## c-silicon, C on a lattice site complexed with the F interstitial, charge 0, spin 1/2, about Cs symmetry, nucleus: Si with 4 Si at 2.35 to 2.39 Å, 5.14 Å from the atom with the most spin
DD-PBE0 on HSE06 geometries results
remark: this charge is never the stable one; probably depends on the cell's size
spin-up minus spin-down electron count in the atom's Voronoi cell: 0.020 electrons

## 4H-silicon carbide, C self-interstitial, 4H polytype, charge -1, spin 1/2, about Cs symmetry, nucleus: Si with 4 C at 1.78 to 1.90 Å, 1.78 Å from the atom with the most spin, the lower in isotropic coupling's size of 2 such
HSE06 results
spin-up minus spin-down electron count in the atom's Voronoi cell: 0.010 electrons
atomic s spin population ρ_s (PAW sphere): -0.003 electrons
net p-electron spin within the atom's projector augmented-wave sphere: -0.008 electrons
d-projected spin magnetization within the atom's PAW sphere: 0.012 electrons

## beta-Si3N4 (P63/m), N on Si's site, charge +2, spin 1/2, about Cs symmetry, nucleus: Si with 4 N at 1.73 to 1.76 Å, 3.34 Å from the atom with the most spin, mean of 2 alike
PBEsol on HSE06 geometries results
spin-up minus spin-down electron count in the atom's Voronoi cell: 0.001 electrons

## alpha-quartz silica (P3_221), substitutional Al on the Si site complexed with the F interstitial, charge -1, spin 1/2, about C1 symmetry, nucleus: Si with 4 O at 1.59 to 1.62 Å, 3.14 Å from the atom with the most spin
PBEsol on HSE06 geometries results
spin-up minus spin-down electron count in the atom's Voronoi cell: 0.000 electrons

## monoclinic HfO2 (P21/c), Ta on Hf's site, charge 0, spin 1/2, about C1 symmetry, nucleus: Hf with 7 O at 2.05 to 2.25 Å, 3.44 Å from the atom with the most spin
r2SCAN on HSE06 geometries results
spin-up minus spin-down electron count in the atom's Voronoi cell: 0.013 electrons